* PbHfSr2O6 (Pmm2): PBEsol volume 14.5 Å^3/atom
* C40 VSi2 (P6422), (10-10)-plane biaxial strain: -1.5%: PBE density of states within about 0.2 eV of the Fermi energy 0.563 states/eV per atom, strain-induced change in total energy 8.419 meV per atom, ⟨σ∥⟩ (tension positive) -7.283 GPa
* MoSiC2 (P3m1): PBEsol (remark: doubtful) density of states within about 0.2 eV of the Fermi energy 0.282 states/eV per atom
* GaIn3P3Sb (Pmm2): SCAN (remark: doubtful: so small a gap may close between the k-points) computed band gap Eg 0.03 eV
* PtAl3Ni4 (Im-3m): PBEsol volume 12.1 Å^3/atom
* Bi2Te2ClI (P3m1): PET-OMAD-S+D3(BJ) (machine-learned potential) E_f -0.56 eV/atom
* In3Ga4AlP8 (Pm): PBEsol mh* (harmonic average over directions) 0.176 m0
* SnPbLa2O6 (R-3): SevenNet-l3i5 (machine-learned potential) E_f -2.38 eV/atom
* YSc2InN4 (Pmm2), +2.4% biaxial strain in the (001) plane: PBE cell length a 3.376 Å, b-axis length 4.778 Å, unit-cell edge length c 6.504 Å, density ρ 5.535 g cm⁻³, avg. NN distance rNN 2.304 Å, shortest bond length from In to its first coordination sphere 2.373 Å
* Ga4P2AsSb (Cm), +2.25% shear deformation between [100] and [010]: PBE strain-induced change in total energy 1.217 meV per atom, shear stress σs 0.735 GPa
* CuO2 (Cmcm), at 10 GPa: LDA density of states within about 0.2 eV of the Fermi energy 0.786 states/eV per atom
* ordered WGe0.5Si1.5 (Pm), uniaxially strained by +1.5% along [001]: RPBE computed band gap Eg 0.00 eV
* AlGa5P4As2 (Cm): PBEsol mh* (harmonic average over directions) 0.192 m0, arithmetic mean of the Voigt and Reuss shear moduli 48.48 GPa, E_VRH 121.0 GPa, isotropic Poisson ratio (VRH) 0.248, theoretical Vickers hardness (Hv, empirical model) 7.321 GPa
* InSbNAs (P3m1): PBE minimum optical phonon frequency ω_min at the Γ point (imaginary modes negative) 66.20 cm⁻¹
* SnPbSSe, sheet, -1.5% biaxial strain in its plane: HSE06@PBE computed lowest direct band-gap energy E_dir 1.800 eV
* Al2In3BN6 (P31m), +1% axial strain along [0001] at fixed cross-section: PBE0@PBE computed band gap Eg 2.38 eV
* Al2Co9Ir (P-3m1), at a pressure of 2.5 GPa: PBEsol density of states within about 0.4 eV of the Fermi energy 1.173 states/eV per atom, degree of spin polarisation around EF -50.12 %, max. atomic spin moment ms 1.689 Bohr magnetons
* AlCoAg2 (P4/mmm), at a pressure of 4 GPa: EAM (force field) volume 15.1 Å^3/atom
* SiGe (Cm), +2.4% uniaxial strain along [010]: Tersoff (force field) volume 21.6 Å^3/atom
* wurtzite CdSe (P63mc): PBE cell length a 4.388 Å, unit-cell edge length c 7.163 Å, density ρ 5.321 g cm⁻³, avg. NN distance rNN 2.685 Å; vs experimental value: a = 4.309, c = 7.021 Å (hexagonal), density = 5.67 g/cm³ (hexagonal)
* WNbCN (Pmm2): PBE volume 10.7 Å^3/atom
* CuAl2O2S2 (Imma), +0.5% uniaxial strain along [010]: PBEsol density of states within about 0.4 eV of the Fermi energy 0.268 states/eV per atom, strain-induced change in total energy 0.075 meV per atom, longitudinal stress in uniaxial tension (+) or compression (−) 0.527 GPa
* LuLaTe6, sheet, +2.4% biaxial strain in its plane: PET-OMAD-S (machine-learned potential) strain-induced change in total energy 13.35 meV per atom, mean in-plane stress (σxx + σyy)/2 (negative in compression) 3.537 N/m
* Si2GeN4 (P1), uniaxially strained by -0.5% along [010]: PBEsol longest N bond length in the first coordination shell 1.856 Å, avg. transverse strain εT 0.126 %